1. gas-phase reaction HfCl(OH)3 → Hf(OH)3 + Cl: ωB97M(2)//PBE0-D3(BJ) (remark: not checked against measurements) bond dissociation enthalpy at 298 K 512.6 kJ mol⁻¹
2. [Hf(C4H3O6)(OH)2(H2O)]⁻ in aqueous solution, octahedral, singlet, ligand bound by 1 alcohol O and 2 carboxyl O, protonated at alcohol O; ligand, in any protonation state: L-tartrate: ωB97M-V/SMD//B3LYP-D4 with 12 explicit outer waters sum of IAO charges on the outer-shell water molecules -0.19 e
3. aminated (001) surface of monoclinic HfO2 with 3.8 bridging NH2 and 3.8 bridging OH groups per nm², surface Hf atom (bonded to 5 O and N, and to N of the adsorbate; 1.1 Å below the adsorbate-free surface's top heavy atom) beside the adsorbed product of the step N-H* + Hf(NMe2)4 → N-Hf(NMe2)3* + HNMe2, coverage 0.95 per nm²: r2SCAN ΔSCF on r2SCAN+rVV10 geometries (remark: its lab check passed, but had no case like this; the surface is metastable, as it has a lower form; its calibration, in a metal, may not carry over; the product may have lower forms; less sure for a transition metal in a compound) E_B(Hf 4f7/2) (adsorbate-free surface E_vac = 0, calibrated to one experimental line) 20.57 eV
4. Heusler GaNbNi2, r2SCAN structure: PBEsol (remark: the lattice has imaginary phonons at 295 K in one or more functionals) G/A (ballistic) across (001) 0.571 ×10¹⁵ S/m², G/A (ballistic) across (110) 0.591 ×10¹⁵ S/m², G/A (ballistic) across (111) 0.613 ×10¹⁵ S/m²
5. clean (0001) surface of ruthenium, Cl atom (in Cl3Ti; bonded to Ti, and to Ru of the surface; one of 2 alike) of the adsorbed product of the step TiCl4 → TiCl3* + Cl*, coverage 0.99 per nm²: RPBE ΔSCF on r2SCAN+rVV10 geometries (remark: its lab check passed, but had no case like this; the product may have lower forms) binding energy of the Cl 2p3/2 photoemission line (zero at the Fermi level, calibrated using one measured line) 198.73 eV
6. HBr precursor or reactant on an unpassivated β-Ga2O3(010) surface, coverage 0.73 per nm², reacted: split into Br (on Ga) and H (on O), 1 Br-H bond opened: HSE06-D3//r2SCAN+rVV10 (remark: not checked against measurements; the surface is metastable, as it has a lower form; other products may be lower) reactive chemisorption energy, gas-phase reference (negative = exothermic) -2.99 eV
7. one Sc atom on suspended single-layer h-BN with a double vacancy, where it lands, in a periodic sheet of 70 atoms: HSE06+rVV10 on r2SCAN+rVV10 geometries ε_HOMO relative to E_vac on the atom's side -3.34 eV, E_LUMO − E_vac (atom side) -2.09 eV
8. aqueous [Co(C5H5N)(H2O)5]²⁺, octahedral, quartet, ligand bound by 1 ring N; ligand, in any protonation state: pyridine: ωB97M-V/SMD//B3LYP-D4 with no outer waters IAO net charge q(Co) 1.42 e, intrinsic atomic orbital charge on the pyridine ligand 0.13 e, mean IAO fragment charge per aquo ligand 0.09 e, net atomic charge of the most positive H from IAO population analysis 0.434 e, spin population on Co 2.79
9. TaH(CH3)3Cl adsorbed on Al-terminated Al3Ta(110): RPBE//rev-vdW-DF2 (remark: the same calculation in rev-vdW-DF2 missed its lab check) formation energy relative to Ta(s), CH4(g), HCl(g) and H2(g) 1.56 eV
10. a-SiO2 slab with a surface OH concentration of 4.1 per nm², reaction O-H* + SiH2(NHtBu)2 → O-SiH(NHtBu)2* + H2 (first ligand exchange), 1.45 nm² cell: HSE06-D3(BJ)//r2SCAN+rVV10 (remark: not checked against measurements; one patch of a glass that a learned potential made) adsorption energy prior to reaction (negative values indicate binding) -1.36 eV, ΔE_rxn (separated reactants → separated products) -1.96 eV, overall reaction energy at the most favourable site found (isolated reactants → isolated products) -2.14 eV, reaction energy ΔE_r before product desorption, referenced to the separated reactants -2.04 eV, energy change on desorption of the product molecule (adsorbed → gas) 0.08 eV
11. reaction CaCl2(g) → CaCl(g) + Cl(g): B2GP-PLYP-D3(BJ)//ωB97X-D3(BJ) (remark: not checked against measurements) bond strength (BDE, 0 K) 4.81 eV
12. silicon nitride wet-etch step in which water, aided by H3PO4, cleaves the Si-N bond of the model cluster Si(NHSiH3)3-NH2 in aqueous solution, 3 further explicit waters, etchant at 1 mol/L, associative path: LC-ωPBE-D3(BJ)/SMD//B3LYP-D4 (remark: this method missed its lab check; ωB97M-V's Si-N barriers are far below those from measured etch rates) Gibbs free energy barrier at 25 °C (largest rise from the reactants or any preceding minimum) 59.7 kJ mol⁻¹, log10 of the pseudo-first-order Eyring rate constant per bond in s⁻¹ at 25 °C and 1 mol/L etchant 2.3